Simulation summary

Calculations on a surface Si atom (bonded to 3 Si, and to Si of the adsorbate; 0.1 Å above the adsorbate-free surface's top heavy atom) beside the adsorbed product of the step Si-H* + SiMe3(NMe2) → Si-SiMe3* + HNMe2 on Si(100)-(2×1) with the dangling bond of every dimer atom saturated by one H (adsorbate coverage of 0.85 per nm²) with r2SCAN+rVV10 (remark: the product may have lower forms) yield a min. Si-Si bond distance of 2.36 Å, a maximum Si–Si bond length of 2.42 Å and a Si–Si_ads bond length of 2.37 Å.